alpha-GeSe (space group Pnma, No. 62), hafnium at the germanium position ($\mathrm{Hf_{Ge}}$) / DD-RSH-CAM (remark: a further charge may be stable) / highest stable charge: 2 e / lowest stable charge: 0.00 e